First-principles data

4H-SiC, Be-Cl pair (Be_Si–Cl_C), on the hexagonal site of C and the quasi-cubic site of Si, net spin 1 μB at charge 0 and 0 μB at charge -1 | HSE06 (remark: depends on the cell's size) | configuration-coordinate difference ΔQ between the q = 0 and q = -1 equilibrium geometries 1.02 amu^½ Å | largest atomic displacement between the 0 and -1 charge states 0.14 Å
Si, Pt-O pair (Pt_Si–O_i), net spin 0 μB at charge 0 and 1 μB at charge -1 | r2SCAN | configuration-coordinate difference ΔQ between the q = 0 and q = -1 equilibrium geometries 1.46 amu^½ Å | largest atomic displacement between the 0 and -1 charge states 0.09 Å
antiferrodistortive SrTiO3, Ti-site vacancy, net spin 0 μB at charge -2 and 1 μB at charge -3, in a metastable form at charge -2 | DD-r2SCAN (remark: one charge is never the lowest (negative U); depends on the cell's size; may include a distortion of the host itself) | configuration-coordinate difference ΔQ between the q = -2 and q = -3 equilibrium geometries 5.33 amu^½ Å | largest atomic displacement between the -2 and -3 charge states 0.97 Å
oxygen vacancy near the interface of (1-100)-oriented GaN with SiO2, 2.3 Å into the amorphous SiO2 from interface 1, at a site bonded to 2 Si | HSE06 (remark: one site in one model; this method missed its lab check; includes rebonding) | configuration-coordinate difference ΔQ between the +2 and 0 charge states 11.2 amu^½ Å
AlN, P atom occupying a N lattice site, net spin 1 μB at charge +3 and 0 μB at charge +2 | r2SCAN (remark: the same atoms are lower as another defect; one charge would lose its carrier to a band) | configuration-coordinate difference ΔQ between the q = +3 and q = +2 equilibrium geometries 1.30 amu^½ Å | largest atomic displacement between the +3 and +2 charge states 0.13 Å
α-quartz SiO2 (#154), Zr-Li pair (Zr_Si–Li_i), net spin 0 μB at charge +1 and 1 μB at charge 0 | HSE06 | configuration-coordinate difference ΔQ between the q = +1 and q = 0 equilibrium geometries 2.99 amu^½ Å | largest atomic displacement between the +1 and 0 charge states 0.26 Å
monoclinic HfO2 (#14), Sr-vacancy pair (Sr_Hf–V_O), on the O site with 3 Hf neighbours at a mean 2.08 Å, net spin 0 μB at charge 0 and 1 μB at charge -1 | r2SCAN | configuration-coordinate difference ΔQ between the q = 0 and q = -1 equilibrium geometries 3.54 amu^½ Å | largest atomic displacement between the 0 and -1 charge states 0.33 Å
GaN, P-F pair (P_N–F_i), net spin 0 μB at charge +3 and 1 μB at charge +2, in a metastable form at charge +3 | r2SCAN (remark: it has rearranged away from the named sites; one charge is never the lowest (negative U); one charge would lose its carrier to a band) | configuration-coordinate difference ΔQ between the q = +3 and q = +2 equilibrium geometries 2.36 amu^½ Å | largest atomic displacement between the +3 and +2 charge states 0.14 Å
Si2N2O (Cmc21), Ge on Si's site, net spin 0 μB at charge 0 and 1 μB at charge -1 | HSE06 (remark: one charge is never the lowest (negative U)) | configuration-coordinate difference ΔQ between the q = 0 and q = -1 equilibrium geometries 3.82 amu^½ Å | largest atomic displacement between the 0 and -1 charge states 0.58 Å
cassiterite (SnO2), Ti atom occupying a Sn lattice site, net spin 1 μB at charge +1 and 0 μB at charge 0 | HSE06 | configuration-coordinate difference ΔQ between the q = +1 and q = 0 equilibrium geometries 3.03 amu^½ Å | largest atomic displacement between the +1 and 0 charge states 0.22 Å
MgO, Fe atom occupying a Mg lattice site, net spin 4 μB at charge 0 and 3 μB at charge -1 | HSE06 | configuration-coordinate difference ΔQ between the q = 0 and q = -1 equilibrium geometries 1.19 amu^½ Å | largest atomic displacement between the 0 and -1 charge states 0.13 Å
HfZrO4 (#7), N atom occupying an O lattice site, on the O site with 2 Hf + 2 Zr neighbours at a mean 2.19 Å, net spin 0 μB at charge +7 and 1 μB at charge +6, in a metastable form at charge +6 | r2SCAN (remark: it has rearranged away from the named sites; one charge is never the lowest (negative U); an unsure charge correction; a lower structure may be missing) | configuration-coordinate difference ΔQ between the q = +7 and q = +6 equilibrium geometries 2.44 amu^½ Å | largest atomic displacement between the +7 and +6 charge states 0.23 Å